DFT results

When the reaction HCl(g) → HCl(surface, split or whole) on α-quartz SiO2(10-10) with 7.6 vicinal silanols per nm², after adsorbing 1.5 HCl per nm² (surface unit cell of 1.31 nm²) is calculated with (RPA+rSE)@PBEsol//r2SCAN+rVV10 (remark: not checked against measurements), the integral reaction energy at this coverage, averaged from zero coverage is -0.32 eV.

When the reaction H(surface) + HBr(g) → Br(surface) + H2(g) on partially Br-substituted Ge(110):H (one H per top Ge atom, 2.2 H nm⁻² exchanged for Br) (surface unit cell of 1.36 nm²) is calculated with rev-vdW-DF2//r2SCAN+rVV10 (remark: r2SCAN+rVV10 missed its lab check on metals), the integral reaction energy at this coverage, averaged from zero coverage is -0.92 eV and the mean energy change of the reaction on going from 0.7 nm⁻² to this coverage is -0.91 eV.

We ran rev-vdW-DF2//r2SCAN+rVV10 on the reaction HF(g) → HF(surface, split or whole) on bare TiO2-terminated tetragonal SrTiO3(001) after adsorption of 0.8 HF per nm² (surface unit cell of 1.21 nm²) (remark: not checked against measurements) and found that its integral reaction energy at this coverage, averaged from zero coverage is -1.89 eV.

When the reaction I(g) → I(surface) on initially bare ZrN(100), after adsorbing 1.2 I per nm² (0.84 nm² cell) is calculated with r2SCAN+rVV10 (remark: not checked against measurements), the integral reaction energy at this coverage, averaged from zero coverage is -3.86 eV.

When the reaction N(surface) + 3/2 F2(g) → 3 F(surface) + 1/2 N2(g) on initially bare (10-10) surface of GaN after replacing 6.1 N per nm² with 3 F each (surface unit cell of 0.99 nm²) is calculated with rev-vdW-DF2//r2SCAN+rVV10 (remark: not checked against measurements; a rebuilt layer, which a real surface needn't reach), the integral reaction energy at this coverage, averaged from zero coverage is -10.11 eV.

We ran r2SCAN+rVV10 on the reaction O(g) → O(surface) on initially bare InP(110), after adsorbing 4.1 O per nm² (1.47 nm² cell) (remark: this method missed its lab check on metals; a rebuilt layer, which a real surface needn't reach) and found that its integral reaction energy at this coverage, averaged from zero coverage is -5.91 eV.

We ran r2SCAN+rVV10 on the reaction 1/2 Cl2(g) → Cl(surface) on Cl-covered Rh(100) at a coverage of 13.9 Cl atoms/nm², starting from the clean surface (surface unit cell of 1.15 nm²) (remark: this method missed its lab check; a rebuilt layer, which a real surface needn't reach; its electronic state is in doubt; r2SCAN+rVV10's magnetism here may be an artefact) and found that its integral reaction energy at this coverage, averaged from zero coverage is -1.68 eV and its mean energy change of the reaction on going from 10.5 nm⁻² to this coverage is -0.62 eV.

We ran rev-vdW-DF2//r2SCAN+rVV10 on the reaction O(g) → O(surface) on (100) surface of Si0.5Ge0.5, reconstructed p(2×2) with buckled dimers and initially bare, after adsorbing 0.8 O per square nanometre (surface unit cell of 1.23 nm²) (remark: r2SCAN+rVV10 missed its lab check on metals; a rebuilt layer, which a real surface needn't reach; one random arrangement of the alloy) and found that its integral reaction energy at this coverage, averaged from zero coverage is -6.75 eV.

We ran r2SCAN+rVV10 on the reaction Cl(g) → Cl(surface) on Cl-covered Ir(100) at a coverage of 3.4 Cl atoms/nm², starting from the clean surface (surface unit cell of 1.18 nm²) (remark: this method missed its lab check) and found that its integral reaction energy at this coverage, averaged from zero coverage is -3.65 eV.

We ran RPBE//r2SCAN+rVV10 on the reaction N(surface) + 3/2 Br2(g) → 3 Br(surface) + 1/2 N2(g) on reconstructed, initially clean β-Si3N4(0001) slab with 3 Br substituted for each of 4.0 N atoms per nm² (surface unit cell of 1.50 nm²) (remark: not checked against measurements; a rebuilt layer, which a real surface needn't reach; its edge-sharing tetrahedra may be unusually reactive) and found that its integral reaction energy at this coverage, averaged from zero coverage is -2.47 eV.

We ran HSE06//r2SCAN+rVV10 on the reaction HCl(g) → Cl(surface) + 1/2 H2(g) on initially bare Si(111), with adatoms and rest atoms (2×2), after adsorbing 11.7 Cl per nm² (1.53 nm² cell) (remark: r2SCAN+rVV10 missed its lab check on metals; a rebuilt layer, which a real surface needn't reach) and found that its integral reaction energy at this coverage, averaged from zero coverage is -1.20 eV.

When the reaction 1/2 Cl2(g) → Cl(surface) on 4H polytype SiC(11-20), adsorbed Cl coverage 7.5 nm⁻² on the initially clean surface (surface unit cell of 1.07 nm²) is calculated with r2SCAN+rVV10 (remark: this method missed its lab check on metals), the integral reaction energy at this coverage, averaged from zero coverage is -2.42 eV and the mean energy change of the reaction on going from 3.7 nm⁻² to this coverage is -2.39 eV.

We ran RPBE//r2SCAN+rVV10 on the reaction HCl(g) → Cl(surface) + 1/2 H2(g) on Cl-covered Ta(110) at a coverage of 9.8 Cl atoms/nm², starting from the clean surface (surface unit cell of 0.92 nm²) (remark: r2SCAN+rVV10 missed its lab check) and found that its integral reaction energy at this coverage, averaged from zero coverage is -1.61 eV.

We ran HSE06//r2SCAN+rVV10 on the reaction OH(surface) + 1/2 Br2(g) → Br(surface) + 1/2 O2(g) + 1/2 H2(g) on hydroxylated SnO2(rutile)(110), 4.7 nm⁻² terminal / 4.7 nm⁻² bridging OH, with 4.7 nm⁻² OH → Br (surface unit cell of 1.29 nm²) (remark: not checked against measurements; sensitive to the slab's thickness) and found that its integral reaction energy at this coverage, averaged from zero coverage is 1.80 eV.

When the reaction H2O(g) → O(surface) + H2(g) on clean GaAs(110) surface after uptake of 17.7 O atoms/nm² (surface unit cell of 1.35 nm²) is calculated with r2SCAN+rVV10 (remark: this method missed its lab check on metals; a rebuilt layer, which a real surface needn't reach), the integral reaction energy at this coverage, averaged from zero coverage is -0.01 eV.

We ran r2SCAN+rVV10 on the reaction 1/2 H2(g) → H(surface) on initially bare cubic TaN(100), after adsorbing 5.2 H per nm² (0.77 nm² cell) (remark: not checked against measurements; r2SCAN+rVV10's magnetism here may be an artefact; the slab may be too thin; the starting surface has a lower form) and found that its integral reaction energy at this coverage, averaged from zero coverage is -0.41 eV and its mean energy change of the reaction on going from 2.6 nm⁻² to this coverage is -0.36 eV.

We ran r2SCAN+rVV10 on the reaction 1/2 S2(g) → S(surface) on clean TiN(100) surface after uptake of 11.2 S atoms/nm² (surface unit cell of 0.71 nm²) (remark: not checked against measurements; a rebuilt layer, which a real surface needn't reach) and found that its integral reaction energy at this coverage, averaged from zero coverage is -1.25 eV and its mean energy change of the reaction on going from 8.4 nm⁻² to this coverage is -0.77 eV.

We ran r2SCAN+rVV10 on the reaction H2O(g) → O(surface) + H2(g) on diamond(100)-(2×1), with one H on each dimer atom, after adsorbing 7.9 O per nm² (surface unit cell of 1.01 nm²) (remark: this method missed its lab check on metals) and found that its integral reaction energy at this coverage, averaged from zero coverage is 0.61 eV.

When the reaction 1/2 S2(g) → S(surface) on S-covered Ru(10-10) at a coverage of 4.4 S atoms/nm², starting from the clean surface (surface unit cell of 0.92 nm²) is calculated with r2SCAN+rVV10 (remark: this method missed its lab check; r2SCAN+rVV10's magnetism here may be an artefact), the integral reaction energy at this coverage, averaged from zero coverage is -3.73 eV and the mean energy change of the reaction on going from 2.2 nm⁻² to this coverage is -3.70 eV.

When the reaction HCl(g) → HCl(surface, split or whole) on previously adsorbate-free (110) face of rutile-structure GeO2 loaded with 8.4 HCl per square nanometer (surface unit cell of 1.07 nm²) is calculated with r2SCAN+rVV10 (remark: not checked against measurements; sensitive to the slab's thickness), the integral reaction energy at this coverage, averaged from zero coverage is -0.96 eV and the mean energy change of the reaction on going from 5.6 nm⁻² to this coverage is -0.38 eV.

When the reaction HI(g) → I(surface) + 1/2 H2(g) on I-covered Nb(110) at a coverage of 4.3 I atoms/nm², starting from the clean surface (surface unit cell of 0.92 nm²) is calculated with RPBE//r2SCAN+rVV10 (remark: r2SCAN+rVV10 missed its lab check), the integral reaction energy at this coverage, averaged from zero coverage is -2.31 eV.

We ran r2SCAN+rVV10 on the reaction HBr(g) → HBr(surface, split or whole) on initially clean α-MoO3(010) surface after adsorption of 7.0 HBr molecules per nm² (surface unit cell of 1.29 nm²) (remark: not checked against measurements; a rebuilt layer, which a real surface needn't reach; the slab may be too thin) and found that its integral reaction energy at this coverage, averaged from zero coverage is -0.53 eV and its mean energy change of the reaction on going from 5.4 nm⁻² to this coverage is -0.87 eV.

When the reaction HCl(g) → Cl(surface) + 1/2 H2(g) on clean In0.5Ga0.5As(110) surface after uptake of 11.0 Cl atoms/nm² (surface unit cell of 1.46 nm²) is calculated with RPBE//r2SCAN+rVV10 (remark: r2SCAN+rVV10 missed its lab check on metals; a rebuilt layer, which a real surface needn't reach; the alloy is an ordered stand-in), the integral reaction energy at this coverage, averaged from zero coverage is -0.38 eV.

We ran r2SCAN+rVV10 on the reaction HBr(g) → HBr(surface, split or whole) on initially bare amorphous Al2O3, after adsorbing 9.9 HBr per nm² (1.11 nm² cell) (remark: not checked against measurements; a rebuilt layer, which a real surface needn't reach; one patch of a glass that a learned potential made) and found that its integral reaction energy at this coverage, averaged from zero coverage is -1.17 eV and its mean energy change of the reaction on going from 7.2 nm⁻² to this coverage is -0.67 eV.